Crystal	Symmetry	expt.	Theory	Remark	Magnetization M [μB/atom]
NaAg₂MoF₆	Fm3̄m, cubic	-	r²SCAN+U	the magnetic order is undecided	0.30
YGaF₆	R3̄, rhombohedral	-	GGA-PBE	-	0.00
Na₃(CO₃)F	R32, rhombohedral	-	r²SCAN	-	0.00
TmMg₃	R3̄m, rhombohedral	-	GGA-PBE	4f moments left out	0.00
LiNi₂F₅	I4₁/amd, tetragonal	-	r²SCAN+U	-	0.00
YPtGe	P6̄2m, hexagonal	-	r²SCAN	-	0.00
LaPrN₂	P3m1, trigonal	-	r²SCAN	4f moments left out	0.00
ordered LaAlSe₀.₅S₂.₅	Pmc2₁, orthorhombic	-	GGA-PBE	-	0.00
NaLi2	P6/mmm	-	GGA-PBE	-	0.00
Nb6IrAs	Pm-3	-	r²SCAN	-	0.00
K₂SiTe₃	Cmc2₁, orthorhombic	-	r²SCAN	-	0.00
CsZr₅As₃	Cmcm, orthorhombic	-	r²SCAN	-	0.02
LiTiRhSn	F-43m	-	r²SCAN	-	0.00
ZrTiAgZn	F4̄3m, cubic	-	r²SCAN	-	0.00
Cs₃Na₂Au₃S₄	P2/m, monoclinic	-	r²SCAN+rVV10	-	0.00
Ni₃Os₂O₈	P1, triclinic	-	r²SCAN+U	-	0.15
LuY2O4I	Amm2	-	HSE	-	0.00
Rb₂Pt₃Te₄	Fddd, orthorhombic	-	r²SCAN+rVV10	-	0.00
FeOCl	Pmmn, orthorhombic	-	r²SCAN+rVV10	-	0.00
PbZrF₈	P422, tetragonal	-	r²SCAN	-	0.00
Cs5AuSeI2	P4/nmm	-	r²SCAN+rVV10	-	0.00
Fe₂O₃	P3̄m1, trigonal	Fe2O3 (maghemite): saturation moment per atom 0.472 μB (powder)	r²SCAN+U	-	0.75
orthorhombic CsPbCl₃	Pnma, orthorhombic	-	r²SCAN	-	0.00
SrTe₂O₇	Imma, orthorhombic	-	r²SCAN	-	0.00
Ti₅Be₂B₄	Cmmm, orthorhombic	-	r²SCAN	-	0.00
Sr₂Sb₂O₂S₃	C2/c, monoclinic	-	r²SCAN	-	0.00
Na₂Ba₂OTe₂	Pccm, orthorhombic	-	r²SCAN+rVV10	-	0.00
MgZr₂N₂Se₂	R3̄m, rhombohedral	-	r²SCAN	-	0.00
TlAg₂CuTe₂	P1̄, triclinic	-	r²SCAN+rVV10	-	0.00
GdAgF4	I41/amd	-	r²SCAN	the magnetic order is undecided	1.17
Na3Fe4S6	Cm	-	r²SCAN	-	0.00
Sr4SiIBr3	C2/m	-	r²SCAN	-	0.00